Simulation summary

Pd₅Si [#12] / r²SCAN / bulk modulus 176 GPa
Ta₄MoSe₉S [#160] / r²SCAN+rVV10 / bulk modulus 49 GPa
Sc₃Pd₂Ga [#123] / r²SCAN / bulk modulus 106 GPa
Ti4CuZn [P4/mmm] / r²SCAN / bulk modulus 128 GPa